DFT results

Formula	Space group	Functional	Formation enthalpy [eV atom⁻¹]
Zr3Cd2O	P4132	r2SCAN	-1.03
InTi4N3	P6_3/mmc	r2SCAN	-1.59
KAg2AsO4	I-42m	HSEsol	-1.09
BaCuZnF7	P2_1/c	r²SCAN+U	-2.74